DFT results

formula, space group, case, theory, work function [eV]
Ti3Ga(111) slab, "Pm-3m, #221", d_slab = 13.7 Å, r2SCAN meta-GGA, 4.30
MnPt2Ni9(0001) slab, "P-3m1, #164", d_slab = 6.2 Å, DFT (PBEsol), 5.25
NiS2, -, "(100) film, about 9 Å thick", DFT (PBEsol), 5.18
PtCu3(100) slab, "I4/mmm, #139", d_slab = 3.7 Å, r2SCAN meta-GGA, 4.90